{"compound": "pseudomorphic V/TiN(111) with a clean, Ti-terminated substrate", "system": "1 ML coverage", "method": "r²SCAN+rVV10", "remark": "the slab's magnetism may be an artefact", "work function [eV]": 3.74, "shortest distance from the first layer to substrate Ti [Å]": 2.71, "Bader charge per atom of the first layer [e]": -0.33, "magnitude of the top layer's Hirshfeld spin moment per atom [μB]": 2.70, "top layer's d-band centre relative to the Fermi level [eV]": 1.10}